Calculated properties

Formula  Symmetry  System  Theory  Result
N9 Na1 Y6 Zr2  P6̄m2, no. 187  -  DFT (r2SCAN)  formation energy -1.78 eV per atom
Si4 Sm3 Sr1  Cmcm, no. 63  -  DFT (r2SCAN)  bulk elastic modulus 75 GPa
O2 Sr1 Tl1  R3̄m, no. 166  -  DFT (r2SCAN)  calculated E_gap 0.00 eV
Gd4 Pb1 Se3  R3̄m, no. 166  -  r2SCAN+rVV10  calculated E_gap 0.00 eV
Pd3 Ta2  Pmmm, no. 47  -  DFT (r2SCAN)  formation energy -0.41 eV per atom
F6 Na1 Pa1  P4₂/m, no. 84  -  r2SCAN+rVV10  density 5.61 g cm⁻³; ΔE vs. competing phases -49 meV/atom; atomisation energy per atom 5.53 eV per atom
B30 Cr1 Nb14  P6/mmm, no. 191  no spin  DFT (r2SCAN)  calculated E_gap 0.00 eV
Ga2V4O9  P-3c1  -  hybrid DFT (HSE06)  formation energy -2.47 eV per atom
Ba3 N1 O4 P1  P2₁/c, no. 14  -  DFT (r2SCAN)  calculated E_gap 3.76 eV
Cu1 Mg20 Mn1 O24  P2/m, no. 10  -  r2SCAN+U  formation energy -2.80 eV per atom
Ba3MgAu5  Pnma  -  DFT (r2SCAN)  average volume per atom 28.5 Å^3/atom
O6 Ta1 Ti2  P4₂/mnm, no. 136  (110) surface plane, slab: large  RPBE  RPBE adsorption energy of CO -0.19 eV